Nb<sub>4</sub>W<sub>2</sub>CoCu (R-3m)
functional: GGA-PBEsol
elastic stiffness constant C<sub>13</sub>: 154.4 GPa
elastic stiffness constant C<sub>33</sub>: 335.5 GPa
elastic stiffness constant C<sub>44</sub>: 65.49 GPa
largest atomic spin magnetic moment: 0.985 Bohr magnetons
ν (Hill average): 0.353
longitudinal wave velocity of the polycrystalline aggregate: 5.195 km s⁻¹

Hf<sub>2</sub>MoPb (P4/mmm)
functional: GGA-PBEsol
elastic stiffness constant C<sub>13</sub>: 111.8 GPa
elastic stiffness constant C<sub>33</sub>: 121.6 GPa
elastic stiffness constant C<sub>44</sub>: 65.80 GPa
ν (Hill average): 0.346
longitudinal wave velocity of the polycrystalline aggregate: 3.676 km s⁻¹
polycrystalline transverse sound velocity: 1.782 km s⁻¹

Fe<sub>3</sub>CoNi<sub>12</sub> (P4/mmm)
functional: r2SCAN meta-GGA
elastic stiffness constant C<sub>13</sub>: 165.0 GPa
elastic stiffness constant C<sub>33</sub>: 306.9 GPa
elastic stiffness constant C<sub>44</sub>: 145.0 GPa
largest atomic spin magnetic moment: 3.214 Bohr magnetons
ν (Hill average): 0.290
longitudinal wave velocity of the polycrystalline aggregate: 6.275 km s⁻¹

YTiTaO<sub>6</sub> (P-31c)
functional: SOGGA11
elastic stiffness constant C<sub>13</sub>: 80.74 GPa
elastic stiffness constant C<sub>33</sub>: 186.1 GPa
elastic stiffness constant C<sub>44</sub>: 49.64 GPa
ν (Hill average): 0.302
longitudinal wave velocity of the polycrystalline aggregate: 6.198 km s⁻¹
polycrystalline transverse sound velocity: 3.300 km s⁻¹

Na2BePbP2 (P3m1)
functional: N12
elastic stiffness constant C<sub>13</sub>: 10.94 GPa
elastic stiffness constant C<sub>33</sub>: 49.33 GPa
elastic stiffness constant C<sub>44</sub>: 3.26 GPa
ν (Hill average): 0.310

Si<sub>3</sub>Ge<sub>2</sub>Sn (I-4m2)
functional: r2SCAN meta-GGA
elastic stiffness constant C<sub>13</sub>: 49.65 GPa
elastic stiffness constant C<sub>33</sub>: 131.5 GPa
elastic stiffness constant C<sub>44</sub>: 62.78 GPa
ν (Hill average): 0.220
empirically estimated Vickers hardness: 8.020 GPa
longitudinal wave velocity of the polycrystalline aggregate: 5.950 km s⁻¹

Mn<sub>2</sub>Co<sub>4</sub>AlSn (R-3m), at the lattice parameters of Mn<sub>2</sub>Co<sub>4</sub>AlGe
functional: GGA-PBEsol
elastic stiffness constant C<sub>13</sub>: 161.4 GPa
elastic stiffness constant C<sub>33</sub>: 510.6 GPa
elastic stiffness constant C<sub>44</sub>: 106.1 GPa
largest atomic spin magnetic moment: 2.728 Bohr magnetons
ν (Hill average): 0.310
longitudinal wave velocity of the polycrystalline aggregate: 6.935 km s⁻¹

Ca<sub>3</sub>PClBr<sub>2</sub> (P4/mmm)
functional: GGA-PBEsol
elastic stiffness constant C<sub>13</sub>: 12.30 GPa
elastic stiffness constant C<sub>33</sub>: 94.77 GPa
elastic stiffness constant C<sub>44</sub>: 18.74 GPa
ν (Hill average): 0.235
longitudinal wave velocity of the polycrystalline aggregate: 5.040 km s⁻¹
polycrystalline transverse sound velocity: 2.967 km s⁻¹

Mg<sub>3</sub>Cd<sub>2</sub>ZnSe<sub>6</sub> (P3m1)
functional: SG4
elastic stiffness constant C<sub>13</sub>: 37.68 GPa
elastic stiffness constant C<sub>33</sub>: 79.53 GPa
elastic stiffness constant C<sub>44</sub>: 12.90 GPa
ν (Hill average): 0.368
longitudinal wave velocity of the polycrystalline aggregate: 3.992 km s⁻¹
polycrystalline transverse sound velocity: 1.822 km s⁻¹

Sn2SiGeO8 (I-4m2)
functional: r2SCAN meta-GGA
elastic stiffness constant C<sub>13</sub>: 146.2 GPa
elastic stiffness constant C<sub>33</sub>: 444.6 GPa
elastic stiffness constant C<sub>44</sub>: 78.08 GPa
ν (Hill average): 0.318
longitudinal wave velocity of the polycrystalline aggregate: 7.549 km s⁻¹
polycrystalline transverse sound velocity: 3.900 km s⁻¹

BaCo2Si (P63/mmc)
functional: GGA-PBEsol
elastic stiffness constant C<sub>13</sub>: 3.81 GPa
elastic stiffness constant C<sub>33</sub>: 102.7 GPa
elastic stiffness constant C<sub>44</sub>: 12.59 GPa
largest atomic spin magnetic moment: 0.872 Bohr magnetons
ν (Hill average): 0.274
longitudinal wave velocity of the polycrystalline aggregate: 4.102 km s⁻¹

WFe<sub>2</sub>Ni<sub>5</sub> (I4/mmm)
functional: r2SCAN meta-GGA
elastic stiffness constant C<sub>13</sub>: 177.6 GPa
elastic stiffness constant C<sub>33</sub>: 328.2 GPa
elastic stiffness constant C<sub>44</sub>: 135.0 GPa
largest atomic spin magnetic moment: 2.720 Bohr magnetons
ν (Hill average): 0.312
longitudinal wave velocity of the polycrystalline aggregate: 5.724 km s⁻¹

Co<sub>4</sub>PtCu (P-6)
functional: DFT-LDA
elastic stiffness constant C<sub>13</sub>: 155.9 GPa
elastic stiffness constant C<sub>33</sub>: 439.6 GPa
elastic stiffness constant C<sub>44</sub>: 83.94 GPa
largest atomic spin magnetic moment: 1.661 Bohr magnetons
magneto-crystalline anisotropy energy per atom (positive values indicate an easy axis): -0.018 meV/atom
MAE per unit volume (positive for easy-axis anisotropy): -0.260 MJ/m³

Ta<sub>2</sub>WAl (P4/mmm)
functional: optPBE-vdW
elastic stiffness constant C<sub>13</sub>: 143.5 GPa
elastic stiffness constant C<sub>33</sub>: 297.8 GPa
elastic stiffness constant C<sub>44</sub>: 101.6 GPa
ν (Hill average): 0.313
longitudinal wave velocity of the polycrystalline aggregate: 4.674 km s⁻¹
polycrystalline transverse sound velocity: 2.437 km s⁻¹

TePCl (P3m1)
functional: r2SCAN+D3(BJ)
elastic stiffness constant C<sub>13</sub>: 17.10 GPa
elastic stiffness constant C<sub>33</sub>: 41.20 GPa
elastic stiffness constant C<sub>44</sub>: 15.39 GPa
ν (Hill average): 0.239

Ti2RuNi2Pt5 (P4/mmm)
functional: GGA-PBEsol
elastic stiffness constant C<sub>13</sub>: 192.7 GPa
elastic stiffness constant C<sub>33</sub>: 366.9 GPa
elastic stiffness constant C<sub>44</sub>: 139.9 GPa
largest atomic spin magnetic moment: 0.291 Bohr magnetons
ν (Hill average): 0.304
longitudinal wave velocity of the polycrystalline aggregate: 5.089 km s⁻¹

V5ReFe4 (P4/mmm)
functional: r2SCAN meta-GGA
remark: doubtful
elastic stiffness constant C<sub>13</sub>: 69.12 GPa
elastic stiffness constant C<sub>33</sub>: 273.5 GPa
elastic stiffness constant C<sub>44</sub>: 99.03 GPa
largest atomic spin magnetic moment: 2.583 Bohr magnetons
ν (Hill average): 0.211
longitudinal wave velocity of the polycrystalline aggregate: 5.698 km s⁻¹

HfPdAu (I4mm), on the lattice of HfPdCu
functional: r2SCAN meta-GGA
elastic stiffness constant C<sub>13</sub>: 204.6 GPa
elastic stiffness constant C<sub>33</sub>: 484.9 GPa
elastic stiffness constant C<sub>44</sub>: 102.0 GPa
ν (Hill average): 0.361

ZrPd<sub>2</sub>O<sub>6</sub> (P-31m)
functional: vdW-DF
elastic stiffness constant C<sub>13</sub>: 140.1 GPa
elastic stiffness constant C<sub>33</sub>: 199.3 GPa
elastic stiffness constant C<sub>44</sub>: 114.1 GPa
ν (Hill average): 0.300
longitudinal wave velocity of the polycrystalline aggregate: 6.784 km s⁻¹
polycrystalline transverse sound velocity: 3.626 km s⁻¹

ordered Cd<sub>0.75</sub>Zn<sub>0.25</sub>Se (R3m)
functional: r2SCAN meta-GGA
elastic stiffness constant C<sub>13</sub>: 37.81 GPa
elastic stiffness constant C<sub>33</sub>: 93.10 GPa
elastic stiffness constant C<sub>44</sub>: 14.69 GPa
ν (Hill average): 0.355
longitudinal wave velocity of the polycrystalline aggregate: 3.744 km s⁻¹
polycrystalline transverse sound velocity: 1.773 km s⁻¹

LuZnPO (R-3m)
functional: GGA-PBEsol
elastic stiffness constant C<sub>13</sub>: 61.36 GPa
elastic stiffness constant C<sub>33</sub>: 204.4 GPa
elastic stiffness constant C<sub>44</sub>: 58.58 GPa
ν (Hill average): 0.269
longitudinal wave velocity of the polycrystalline aggregate: 5.056 km s⁻¹
polycrystalline transverse sound velocity: 2.843 km s⁻¹

AgScSe<sub>2</sub> (P3m1)
functional: GGA-PBEsol
elastic stiffness constant C<sub>13</sub>: 57.36 GPa
elastic stiffness constant C<sub>33</sub>: 107.1 GPa
elastic stiffness constant C<sub>44</sub>: 11.39 GPa
ν (Hill average): 0.385
longitudinal wave velocity of the polycrystalline aggregate: 4.019 km s⁻¹
polycrystalline transverse sound velocity: 1.741 km s⁻¹

TaNb2TiCo8 (P3m1)
functional: r2SCAN meta-GGA
remark: doubtful
elastic stiffness constant C<sub>13</sub>: 140.5 GPa
elastic stiffness constant C<sub>33</sub>: 320.9 GPa
elastic stiffness constant C<sub>44</sub>: 52.03 GPa
largest atomic spin magnetic moment: 1.747 Bohr magnetons
ν (Hill average): 0.354
longitudinal wave velocity of the polycrystalline aggregate: 5.424 km s⁻¹

ordered HfS<sub>0.5</sub>Se<sub>1.5</sub> (P3m1)
functional: rev-vdW-DF2
elastic stiffness constant C<sub>13</sub>: 8.81 GPa
elastic stiffness constant C<sub>33</sub>: 39.77 GPa
elastic stiffness constant C<sub>44</sub>: 11.87 GPa
ν (Hill average): 0.213